DFT results

crystal; symmetry; system; method; remark; result
Ba2BeN2; C2/m; -; r²SCAN; -; "density 5.23 g/cm³; energy above competing phases 51 meV/atom; cohesive energy 4.33 eV/atom"
Ca₂Ge₇O₁₆(201); P-4b2, No. 117; -; r²SCAN; -; surface energy 1.1 J/m2
Al₃Au₂La; C2/m, No. 12; -; r²SCAN; -; volume 20 Å³/atom
W₅Nb₄(110); I4/mmm, No. 139; -; r²SCAN; -; work function 4.7 eV
Al₃Th₂Si₄(010); Cmce, No. 64; -; r²SCAN; -; work function 4.1 eV
GaCoFeV(110); F-43m, No. 216; -; RPBE; -; "adsorption energy of H by RPBE -0.74 eV; adsorption energy of CH3 by RPBE 0.36 eV; adsorption energy of H less that of CH3 by RPBE -1.10 eV"
Ga₂Ag₉Sr; I4₁/amd, No. 141; -; r²SCAN; -; "shear modulus 19 GPa; Young's modulus 52 GPa"
SnCa₂O₄; Pbam, No. 55; -; r²SCAN; -; "density 4.79 g/cm³; energy above competing phases -28 meV/atom; cohesive energy 5.40 eV/atom"
Ba2LuSbO6; Fm-3m; -; r²SCAN; -; electronic permittivity by r2SCAN 4.03
BiIn₂Pt₃; Cmcm, No. 63; -; r2SCAN+rVV10; -; "density 13.63 g/cm³; energy above competing phases 10 meV/atom; cohesive energy 4.86 eV/atom; states at Fermi level 0.38 per eV per atom"
MgHfO3; R3c; neutral O vacancy; r²SCAN; -; change of the net moment by a vacancy 0.00 μB
Pb₃O₂Br₂(001); C2/m, No. 12; -; r²SCAN; -; adsorption energy of whole NH3 in r2SCAN -0.29 eV
Ni₂ZrY(100); P2₁/m, No. 11; NSP calculation; r²SCAN; -; work function 3.2 eV
alpha-ZnP2O6; C2/c; -; an optimally tuned hybrid with spin-orbit coupling; -; calculated band gap 9.2 eV
η-carbide Ni₂W₄C(111); -; NSP calculation; r²SCAN; -; surface energy 2.9 J/m2
Al₂CoFe₄(11-20); R-3m, No. 166; slab: large; the study of adsorption in BEEF-vdW (on RPBE's structures); -; "spread of the adsorption energy of H over BEEF-vdW's ensemble 0.06 eV; spread of the adsorption energy of N over BEEF-vdW's ensemble 0.35 eV; spread of the adsorption energy of H less that of N over BEEF-vdW's ensemble 0.31 eV"
Cd₂TeSe(112); P-4m2, No. 115; -; r2SCAN+rVV10; -; ionization energy 5.7 eV
tungstenite (WS₂); P6₃/mmc, No. 194; Nb dopant on a W site; the study of a defect (r2SCAN+rVV10, against HSE06's band edges); -; defect's formation energy in mid-gap, under the growth that favours it -0.47 eV
ZrGe2O6; C2/c; -; r²SCAN; -; bulk modulus 86 GPa
MoVTi₃(10-2); P2₁/m, No. 11; -; r²SCAN; -; surface energy 2.4 J/m2
Bi₂SeS₂; Pnma, No. 62; -; HSE; -; calculated band gap 1.8 eV
VBa₂Se₄; Pnma, No. 62; -; r²SCAN; the magnetic order is undecided; "largest atomic moment 0.97 μB; magnetisation 0.05 T; size of the spin polarisation at Fermi level 100 %; lead of parallel spins over the best other order 4 meV per magnetic atom"
Zn₅SeS₄; I-4m2, No. 119; neutral Se-site vacancy, selenium-rich environment; HSE; -; formation energy 3.8 eV
NaBC; P6₃/mmc, No. 194; -; r2SCAN+rVV10; -; bulk modulus 145 GPa